Within r2SCAN shifted to the HSE06 gap, Sr2VN3 (C2/c) is found to have a b-axis refractive index at 589 nm of 2.66, a n(589 nm) at 28° from c of 2.68 and a 589 nm refractive index along an indicatrix axis inclined at 28° to a of 2.75.
Within r2SCAN+rVV10 shifted to the HSE06 gap, GdPoCl (P4/nmm) is found to have a refractive index for 589 nm light polarised normal to the c axis of 3.53 and a nc(589 nm) of 3.26.
Experimentally, MnO2 (phase not stated) has a refractive index of 2.25 (at 589 nm) and a refractive index of 2.4. MnO2 (R-3m) was studied in r2SCAN+U+rVV10 shifted to the HSE06 gap, where its refractive index for 589 nm light polarised normal to the c axis equals 2.68 and its nc(589 nm) equals 2.11.
Within r2SCAN+U shifted to the HSE06 gap, La₂MgNiO₆ (R3̄) is found to have a refractive index for 589 nm light polarised normal to the c axis of 2.53 and a nc(589 nm) of 2.49.
Within r2SCAN shifted to the HSE06 gap, NiRuSb₂Zr₂ (I4̄2d) is found to have a refractive index for 589 nm light polarised normal to the c axis of 5.15 and a nc(589 nm) of 5.66.
Within r2SCAN+rVV10 shifted to the HSE06 gap, BrClI (P1) is found to have a refractive index at 589 nm nearly parallel to a* of 2.04, a n(589 nm) at 34° from c of 2.80 and a RI at 589 nm (vibration direction 46° from b) of 4.13.
Within r2SCAN+rVV10 shifted to the HSE06 gap, GeRb₃Se₃ (C2/m) is found to have a b-axis refractive index at 589 nm of 2.21, a 589 nm refractive index along an indicatrix axis inclined at 7° to a of 2.21 and a refractive index at 589 nm nearly normal to the ab plane of 2.23.
Br₆LiNaNp (P3̄1c) was studied in r2SCAN+rVV10 shifted to the HSE06 gap, where its refractive index for 589 nm light polarised normal to the c axis equals 1.93 and its nc(589 nm) equals 1.91.
Within r2SCAN+rVV10 shifted to the HSE06 gap, Sr8P5Cl (I-4) is found to have a refractive index for 589 nm light polarised normal to the c axis of 3.01 and a nc(589 nm) of 3.14.
AcNpN2I (P21/m) was studied in r2SCAN+rVV10 shifted to the HSE06 gap, where its 589 nm refractive index along an indicatrix axis inclined at 45° to a equals 2.41, its b-axis refractive index at 589 nm equals 3.16 and its n(589 nm) at 29° from c equals 3.16.
AsCdGeP (Cc) was studied in r2SCAN shifted to the HSE06 gap, where its 589 nm refractive index along an indicatrix axis inclined at 13° to a equals 4.20, its b-axis refractive index at 589 nm equals 4.23 and its n(589 nm) at 24° from c equals 4.39.
Within r2SCAN shifted to the HSE06 gap, Co₂NiRb₂S₄ (Fmmm) is found to have a RI at 589 nm (along a) of 2.86, a b-axis refractive index at 589 nm of 2.74 and a nc(589 nm) of 2.38.
Within r2SCAN+U+rVV10 shifted to the HSE06 gap, Co₂MgMn₄O₁₂ (C2) is found to have a n(589 nm, E ⊥ ab) of 2.17, a b-axis refractive index at 589 nm of 2.60 and a RI at 589 nm (along a) of 2.62.
Within r2SCAN+rVV10 shifted to the HSE06 gap, C12H25Cl3CuN4 (R3) is found to have a refractive index for 589 nm light polarised normal to the c axis of 1.69 and a nc(589 nm) of 1.76.
Fe₃O₂₄P₆Sb₂V (P1) was studied in r2SCAN+U shifted to the HSE06 gap, where its 589 nm refractive index along an indicatrix axis inclined at 57° to a equals 1.84, its RI at 589 nm (vibration direction 27° from b) equals 1.85 and its n(589 nm, E ⊥ ab) equals 1.94.
Within r2SCAN shifted to the HSE06 gap, F₅RbRh (Imma) is found to have a RI at 589 nm (along a) of 1.69, a b-axis refractive index at 589 nm of 1.69 and a nc(589 nm) of 1.70.